Simulation summary

[DFT (PBEsol)] Zr2Ta2C3 (#12): cell volume per atom = 13 Å³ per atom
[r2SCAN+SOC] CaPb3Ge2O8 (#5), uniaxial strain ε = -0.5% along [010]: cell volume per atom = 15 Å³ per atom
[DFT (PBEsol)] HfAl2F8 (#12), fixed HfGa2F8 cell: compression modulus = 43 GPa
[DFT (PBEsol)] Cd6Se5S (#189): D(E) averaged from about 0.4 eV below to about 0.4 eV above EF = 0.151 states/eV per atom